Task: estimate the r2SCAN+rVV10 result for the orthorhombic Sr2In2O5 (100)/cubic AlAs (110) interface.
Answer: ideal work of separation 1.98 J/m2 and interfacial dipole energy -2.86 eV

Q: What does r2SCAN+rVV10 give for P213 CoSi(110) on Fd-3m C(110) (remark: this method failed a lab check: work of separation)?
A: The ideal work of separation is 3.33 J/m2.

Q: What does r2SCAN+rVV10 give for the tetragonal TmOI (001)/rhombohedral Ba2BiSbO6 (01-12) interface?
A: The ideal work of separation is 0.30 J/m2 and the interfacial dipole energy is -0.25 eV.

Q: What does r2SCAN+rVV10 give for the cubic Fe (110)/tetragonal NbAs (001) interface (remark: the work of separation and contact potential missed their lab checks)?
A: The ideal work of separation is 3.21 J/m2 and the work function of Fe minus that of NbAs is 0.39 eV.